compound & symmetry & system & functional & remark & result \\
\hline
tetragonal RuCo$_2$GeSi$_2$ & P4mm, No. 99 & - & PET-OMat-S (machine-learned potential) & - & ΔH$_f$ -0.3 eV atom⁻¹ \\
Sc4InGeC2 & P-6m2 & neutral C vacancy, 32-atom cell & HSE06 & - & near-Fermi-level density of states (DOS, window half-width ≈ 0.4 eV) 0.259 states/eV per atom \\
AlInGa4Te3S3 & Cm & - & rev-vdW-DF2 & - & mixing enthalpy with respect to Cm In$_2$Ga$_4$Te$_3$S$_3$ and Cm Al$_2$Ga$_4$Te$_3$S$_3$ -15.03 meV atom⁻¹ \\
cubic TiRuRhAl & F$\bar{4}$3m, No. 216 & (110) surface, 8.5 Å film & r2SCAN & - & near-Fermi-level density of states (DOS, window half-width ≈ 0.2 eV) 0.465 states/eV per atom \\
monoclinic Hf$_5$C$_4$N & C2/m, No. 12 & Zr$_\text{Hf}$ defect (site 1 of 3), 1 in 15 & HSE06 & - & near-Fermi-level density of states (DOS, window half-width ≈ 0.4 eV) 0.118 states/eV per atom \\
LaO2 & Amm2 & (010) surface, 7.4 Å film & r²SCAN+D4 & - & E$_{vac}$ − E$_{CBM}$ 1.9 eV \\
TiMo3C2N2 & P3m1 & neutral Mo vacancy (site 1 of 3), 32-atom cell & PBEsol & - & mean radial shift ⟨Δr⟩ of the defect's first neighbours (negative if inward) 0.087 Å; maximum host-atom displacement Δr$_{max}$ 0.187 Å \\
BaIn2Te4 & P4/nbm & - & LDA & - & computed direct gap E$_g$,dir 0.880 eV \\
orthorhombic W$_2$Ir$_5$Pt & Amm2, No. 38 & neutral v$_\text{Pt}$ defect, 32-atom cell & HSE06 & - & near-Fermi-level density of states (DOS, window half-width ≈ 0.4 eV) 0.441 states/eV per atom \\
monoclinic Na$_2$BiInSe$_4$ & P2/m, No. 10 & - & TM & doubtful: it includes the strain energy of another functional's geometry & ΔH$_f$ -0.8 eV atom⁻¹ \\
monoclinic RuAsSe & P2$_1$/c, No. 14 & (110) surface, 8.2 Å film & LDA & - & E$_{vac}$ − E$_{CBM}$ 5.1 eV \\
trigonal KCrOsO$_6$ & P312, No. 149 & (11$\bar{2}$0) surface, 10.2 Å film & HSE06 & not the ground state & computed E$_{gap}$ 0.5 eV \\